Computed values

Formula; Symmetry; Theory; Result
wurtzite aluminium phosphide; -; r2SCAN meta-GGA; "Al c-axis RMS displacement at 298 K 0.084 Å; √⟨u_⊥c²⟩ of Al at 298 K 0.084 Å; P c-axis RMS displacement at 298 K 0.079 Å; √⟨u_⊥c²⟩ of P at 298 K 0.080 Å"
Sr₂ZnO₃; C2/c; r2SCAN meta-GGA; "square root of the a-axis mean-square displacement of O at 298 K 0.113 Å; O rms displacement from equilibrium along b, ⟨u_b²⟩^(1/2), at 298 K 0.090 Å; O c-axis RMS displacement at 298 K 0.092 Å"
YbCdPb; P-62m; r2SCAN meta-GGA; "Yb c-axis RMS displacement at 298 K 0.115 Å; √⟨u_⊥c²⟩ of Yb at 298 K 0.121 Å; Cd c-axis RMS displacement at 298 K 0.146 Å; √⟨u_⊥c²⟩ of Cd at 298 K 0.130 Å; Pb c-axis RMS displacement at 298 K 0.107 Å; √⟨u_⊥c²⟩ of Pb at 298 K 0.118 Å"
YPtP; P-6m2; r2SCAN meta-GGA; "Y c-axis RMS displacement at 298 K 0.076 Å; √⟨u_⊥c²⟩ of Y at 298 K 0.082 Å; Pt c-axis RMS displacement at 298 K 0.092 Å; √⟨u_⊥c²⟩ of Pt at 298 K 0.072 Å; P c-axis RMS displacement at 298 K 0.104 Å; √⟨u_⊥c²⟩ of P at 298 K 0.071 Å"
Cs₃TaSe₄; Pnma; r2SCAN+rVV10; "square root of the a-axis mean-square displacement of Se at 298 K 0.160 Å; Se rms displacement from equilibrium along b, ⟨u_b²⟩^(1/2), at 298 K 0.191 Å; Se c-axis RMS displacement at 298 K 0.168 Å"
FeAlTeO₆; P-31c; r2SCAN+U; "Fe c-axis RMS displacement at 298 K 0.061 Å; √⟨u_⊥c²⟩ of Fe at 298 K 0.064 Å; Al c-axis RMS displacement at 298 K 0.068 Å; √⟨u_⊥c²⟩ of Al at 298 K 0.055 Å; Te c-axis RMS displacement at 298 K 0.053 Å; √⟨u_⊥c²⟩ of Te at 298 K 0.046 Å"
BaTe2; I4/mcm; r2SCAN+rVV10; "Ba c-axis RMS displacement at 298 K 0.113 Å; √⟨u_⊥c²⟩ of Ba at 298 K 0.123 Å; Te c-axis RMS displacement at 298 K 0.130 Å; √⟨u_⊥c²⟩ of Te at 298 K 0.129 Å"
Sc₆NiTe₂; P-62m; r2SCAN meta-GGA; "Sc c-axis RMS displacement at 298 K 0.105 Å; √⟨u_⊥c²⟩ of Sc at 298 K 0.092 Å; Ni c-axis RMS displacement at 298 K 0.089 Å; √⟨u_⊥c²⟩ of Ni at 298 K 0.170 Å; Te c-axis RMS displacement at 298 K 0.077 Å; √⟨u_⊥c²⟩ of Te at 298 K 0.084 Å"
BaBiAlO₄; P2₁/m; r2SCAN meta-GGA; "square root of the a-axis mean-square displacement of Al at 298 K 0.097 Å; Al rms displacement from equilibrium along b, ⟨u_b²⟩^(1/2), at 298 K 0.095 Å; Al c-axis RMS displacement at 298 K 0.103 Å; square root of the a-axis mean-square displacement of O at 298 K 0.125 Å; O rms displacement from equilibrium along b, ⟨u_b²⟩^(1/2), at 298 K 0.133 Å; O c-axis RMS displacement at 298 K 0.131 Å"
Sc₅Sb₃S; P6₃/mcm; r2SCAN meta-GGA; "Sc c-axis RMS displacement at 298 K 0.096 Å; √⟨u_⊥c²⟩ of Sc at 298 K 0.080 Å; Sb c-axis RMS displacement at 298 K 0.093 Å; √⟨u_⊥c²⟩ of Sb at 298 K 0.072 Å; S c-axis RMS displacement at 298 K 0.074 Å; √⟨u_⊥c²⟩ of S at 298 K 0.082 Å"
LuY₇O₁₂; I2₁2₁2₁; r2SCAN meta-GGA; "square root of the a-axis mean-square displacement of Lu at 298 K 0.061 Å; Lu rms displacement from equilibrium along b, ⟨u_b²⟩^(1/2), at 298 K 0.061 Å; Lu c-axis RMS displacement at 298 K 0.061 Å; square root of the a-axis mean-square displacement of Y at 298 K 0.063 Å; Y rms displacement from equilibrium along b, ⟨u_b²⟩^(1/2), at 298 K 0.063 Å; Y c-axis RMS displacement at 298 K 0.063 Å"
BaHo2PdO5; P4/mbm; r2SCAN meta-GGA; "Ba c-axis RMS displacement at 298 K 0.088 Å; √⟨u_⊥c²⟩ of Ba at 298 K 0.077 Å; Ho c-axis RMS displacement at 298 K 0.065 Å; √⟨u_⊥c²⟩ of Ho at 298 K 0.064 Å; Pd c-axis RMS displacement at 298 K 0.050 Å; √⟨u_⊥c²⟩ of Pd at 298 K 0.061 Å"